DFT results

Experiment gives Au (Fm-3m) a density of 19.31 g/cm³ (293 K).
Q: What does PBEsol give for body-centered cubic gold?
A: The mass per unit volume is 18.89 g/cc, the nearest-neighbor distance averaged over all atoms is 2.823 Å, the unit-cell parameter a is 3.260 Å and the average of the 8 shortest interatomic distances from the Au site is 2.823 Å.

Task: estimate the r2SCAN result for tetragonal ordered CsGe$_{0.5}$Sn$_{0.5}$BrCl$_2$ (I4/mmm).
Answer: formation energy -1.50 eV atom⁻¹

Task: estimate the AM05 result for rhombohedral NaHNb$_2$O$_6$ (R3).
Answer: hole effective mass (harmonic mean over directions) 2.080 m_e

Task: estimate the PBE result for rhombohedral bismuth ruthenium oxide BiRuO$_3$ (R3c) (+1.6% equibiaxial strain in (0001), other strain components zero).
Answer: calculated E$_g$ 0.00 eV

Task: estimate the LDA result for rhombohedral Cu$_2$PF (R$\bar{3}$m) (under 4 GPa pressure).
Answer: DOS near E$_F$ (about ±0.2 eV) 0.304 states/eV per atom and mean Fermi speed 6.290 10⁵ m/s

Q: What does PBE give for rhombohedral Ge$_5$Si$_9$ (R3m)?
A: The atomic volume is 21.5 Å3/atom.

Q: What does LDA give for a two-dimensional (2D) nanosheet of InS (indium monosulfide) (uniaxially strained in-plane by +3.2%, normal to a shortest lattice vector, remaining dimensions unchanged)?
A: The ionisation energy is 6.46 eV.

Experiment gives unstrained Si3N4 (β, P63/m) a = 7.607, c = 2.91 Å (ceramic, sintered with BeO addition, X-ray diffraction) and a density of 3.19 g/cm³ (x-ray diffraction).
Task: estimate the PBE result for β-silicon nitride (under uniaxial strain of +1.6% in the [0001] direction).
Answer: unit-cell parameter a 7.639 Å, lattice parameter c 2.972 Å, mass per unit volume 3.102 g/cc, nearest-neighbor distance averaged over all atoms 1.744 Å, shortest center-to-vertex distance in the Si coordination polyhedron 1.742 Å and d$_{max}$ from Si to its first coordination shell 1.760 Å

Task: estimate the PBEsol result for smithsonite (zinc carbonate).
Answer: lowest ω$_{opt}$(Γ) (< 0 if imaginary) 150.5 cm-1

Q: What does PBE give for cubic LiPtCd$_2$ intermetallic (Fm$\bar{3}$m) (constrained to the LiPtGa$_2$ lattice)?
A: The DOS near E$_F$ (about ±0.2 eV) is 0.276 states/eV per atom and the mean Fermi speed is 11.75 10⁵ m/s.

Task: estimate the LDA result for cubic ordered KTa$_{0.5}$Nb$_{0.5}$O$_3$ (Fm$\bar{3}$m) (under 5 GPa pressure).
Answer: unit-cell parameter a 7.860 Å, mass per unit volume 6.129 g/cc, nearest-neighbor distance averaged over all atoms 2.126 Å, shortest center-to-vertex distance in the Nb coordination polyhedron 1.963 Å, d$_{max}$ from Nb to its first coordination shell 1.963 Å and volumetric strain -2.227 %

Q: What does MACE-MPA-0 (machine-learned potential) give for LuBiSc2O6 (P4/mmm)?
A: The formation energy is -2.63 eV atom⁻¹.